DFT results

Formula; Space group; System; Method; Remark; Result
cubic YCu4In; F-43m, cubic; r2SCAN-relaxed structure; r2SCAN + Boltzmann transport with a constant relaxation time; "this method missed its lab check on Hall coefficients for a constant mean free path; its Fermi surface is small, so slight doping could change this greatly"; ordinary low-field Hall coefficient RH at 295 K (negative for electrons) -412 ×10⁻¹⁰ m³/C
L12 NbRu3; -; r2SCAN-relaxed structure; LAK + Boltzmann transport with a constant mean free path; the same calculation in r2SCAN missed its lab check; ordinary low-field Hall coefficient RH at 295 K (negative for electrons) 0.769 ×10⁻¹⁰ m³/C
tetragonal palladium oxide; P42/mmc, tetragonal; r2SCAN-relaxed structure; r2SCAN + Boltzmann transport with a constant relaxation time; "this method missed its lab check on Hall coefficients for a constant mean free path; it has a gap, or nearly one, in some functional, so may be no metal; the mean Hall coefficient's sign depends on the scattering that is assumed"; "295 K ordinary Hall coeff. (low field, B along a, − for electrons, + for holes) -19.4 ×10⁻¹⁰ m³/C; weak-field ordinary Hall constant at 295 K for a c-axis field (positive if hole-like) 27.7 ×10⁻¹⁰ m³/C; direction-averaged ordinary low-field Hall coefficient RH at 295 K (negative for electrons) -3.71 ×10⁻¹⁰ m³/C"
orthorhombic Mo2RuB2; Pnnm, orthorhombic; r2SCAN-relaxed structure, c < a < b; PBEsol + Boltzmann transport with a constant relaxation time; "the same calculation in r2SCAN missed its lab check on Hall coefficients for a constant mean free path; the mean Hall coefficient's sign depends on the scattering that is assumed; so anisotropic that a polycrystal's value can lie far from the mean"; "295 K ordinary Hall coeff. (low field, B along a, − for electrons, + for holes) -2.48 ×10⁻¹⁰ m³/C; low-field ordinary Hall constant at 295 K for a field applied along the b direction (positive if hole-like) 1.05 ×10⁻¹⁰ m³/C; weak-field ordinary Hall constant at 295 K for a c-axis field (positive if hole-like) 0.579 ×10⁻¹⁰ m³/C; direction-averaged ordinary low-field Hall coefficient RH at 295 K (negative for electrons) -0.283 ×10⁻¹⁰ m³/C"
orthorhombic TaRh2; Pnma, orthorhombic; crystal structure from r2SCAN, cell edges b, a, c in order of increasing length; r2SCAN+SOC + Boltzmann transport with a constant mean free path; the same calculation in r2SCAN missed its lab check; "295 K ordinary Hall coeff. (low field, B along a, − for electrons, + for holes) 2.79 ×10⁻¹⁰ m³/C; low-field ordinary Hall constant at 295 K for a field applied along the b direction (positive if hole-like) 9.66 ×10⁻¹⁰ m³/C; weak-field ordinary Hall constant at 295 K for a c-axis field (positive if hole-like) 10.8 ×10⁻¹⁰ m³/C; direction-averaged ordinary low-field Hall coefficient RH at 295 K (negative for electrons) 7.73 ×10⁻¹⁰ m³/C"
tetragonal LaNiAsO; P4/nmm, tetragonal; r2SCAN-relaxed structure; HSE06 + Boltzmann transport with a constant mean free path; "the same calculation in r2SCAN missed its lab check; the mean Hall coefficient's sign depends on the scattering that is assumed; so anisotropic that a polycrystal's value can lie far from the mean; numerically unsure, as it hardly conducts in one direction"; "295 K ordinary Hall coeff. (low field, B along a, − for electrons, + for holes) 0.024 ×10⁻¹⁰ m³/C; weak-field ordinary Hall constant at 295 K for a c-axis field (positive if hole-like) -1.06 ×10⁻¹⁰ m³/C; direction-averaged ordinary low-field Hall coefficient RH at 295 K (negative for electrons) -0.337 ×10⁻¹⁰ m³/C"
Lu2Pd2In; P4/mbm; r2SCAN structure; HSE06 + Boltzmann transport with a constant relaxation time; the same calculation in r2SCAN missed its lab check on Hall coefficients for a constant mean free path; "295 K ordinary Hall coeff. (low field, B along a, − for electrons, + for holes) -2.66 ×10⁻¹⁰ m³/C; weak-field ordinary Hall constant at 295 K for a c-axis field (positive if hole-like) -21.8 ×10⁻¹⁰ m³/C; direction-averaged ordinary low-field Hall coefficient RH at 295 K (negative for electrons) -9.04 ×10⁻¹⁰ m³/C"
B2 AgCd; -; r2SCAN-relaxed structure; r2SCAN + Boltzmann transport with a constant relaxation time; "this method missed its lab check on Hall coefficients for a constant mean free path; the lattice has imaginary phonons at 295 K in one or more functionals; the mean Hall coefficient's sign depends on the scattering that is assumed"; ordinary low-field Hall coefficient RH at 295 K (negative for electrons) -0.081 ×10⁻¹⁰ m³/C
cubic AgTe3; Im-3m, cubic; r2SCAN-relaxed structure; r2SCAN + Boltzmann transport with a constant mean free path; "this method missed its lab check; without dispersion, so weakly bound layers or chains may lie too far apart; the lattice has imaginary phonons at 295 K in one or more functionals"; ordinary low-field Hall coefficient RH at 295 K (negative for electrons) -1.32 ×10⁻¹⁰ m³/C
orthorhombic LuRuB2; Pnma, orthorhombic; crystal structure from r2SCAN, cell edges b, a, c in order of increasing length; r2SCAN + Boltzmann transport with a constant relaxation time; this method missed its lab check on Hall coefficients for a constant mean free path; "295 K ordinary Hall coeff. (low field, B along a, − for electrons, + for holes) 2.92 ×10⁻¹⁰ m³/C; low-field ordinary Hall constant at 295 K for a field applied along the b direction (positive if hole-like) 4.85 ×10⁻¹⁰ m³/C; weak-field ordinary Hall constant at 295 K for a c-axis field (positive if hole-like) 4.60 ×10⁻¹⁰ m³/C; direction-averaged ordinary low-field Hall coefficient RH at 295 K (negative for electrons) 4.13 ×10⁻¹⁰ m³/C"
LaPd2Ga3; P6/mmm; r2SCAN structure; LAK + Boltzmann transport with a constant mean free path; the same calculation in r2SCAN missed its lab check; "295 K ordinary Hall coeff. (low field, B along a, − for electrons, + for holes) 0.962 ×10⁻¹⁰ m³/C; weak-field ordinary Hall constant at 295 K for a c-axis field (positive if hole-like) 1.61 ×10⁻¹⁰ m³/C; direction-averaged ordinary low-field Hall coefficient RH at 295 K (negative for electrons) 1.18 ×10⁻¹⁰ m³/C"
hexagonal titanium phosphide (TiP); P63/mmc, hexagonal; r2SCAN-relaxed structure; PBEsol + Boltzmann transport with a constant relaxation time; "the same calculation in r2SCAN missed its lab check on Hall coefficients for a constant mean free path; the mean Hall coefficient's sign depends on the scattering that is assumed"; "295 K ordinary Hall coeff. (low field, B along a, − for electrons, + for holes) 1.92 ×10⁻¹⁰ m³/C; weak-field ordinary Hall constant at 295 K for a c-axis field (positive if hole-like) -2.71 ×10⁻¹⁰ m³/C; direction-averaged ordinary low-field Hall coefficient RH at 295 K (negative for electrons) 0.375 ×10⁻¹⁰ m³/C"